{"formula": "Me-amd adsorbed on Si-terminated NiSi2(111) precovered with 15.6 Si per nm²", "case": "1.15 nm² cell, Me-amd: N,N'-dimethylacetamidinate", "xc": "rev-vdW-DF2", "remark": "the surface itself rearranges; the layer rearranges into a lower form than its reference", "nearest-neighbour N_ads–Si_surf distance [Å]": 1.82, "d_max(C-N) within the adsorbate [Å]": 1.47, "carbon–carbon bond length in the adsorbate [Å]": 1.50}
{"formula": "Ta(NMe2)5 adsorbed on bare NiSi(010), in the setting Pnma, whose b is the shortest axis", "case": "coverage 0.44 per nm², intact", "xc": "rev-vdW-DF2", "remark": "the thin slab distorts; the surface is metastable, as it has a lower form; at best metastable, as a reacted form is lower in r2SCAN+rVV10", "shortest interfacial N-Si bond, adsorbate N to substrate Si [Å]": 2.02}
{"formula": "SiMe3(NMe2) adsorbed on bare β-Si3N4(10-10)", "case": "coverage 0.76 per nm², intact", "xc": "r2SCAN+rVV10", "remark": "a bond of the surface opens", "shortest interfacial N-Si bond, adsorbate N to substrate Si [Å]": 1.87, "largest change in d(Si–N) from the free to the adsorbed molecule [Å]": 0.166, "largest change in d(C–N) from the free to the adsorbed molecule [Å]": 0.054, "largest change in d(Si–C) from the free to the adsorbed molecule [Å]": -0.031}